[r²SCAN+rVV10] BiCdS2Cl in Pnma: magnetization M = 0.00 Bohr magnetons per atom